Simulation summary

r²SCAN predicts that amorphous Hf63Ta37 oxide (remark: a learned potential made the glass) has a static dielectric constant of 20.059.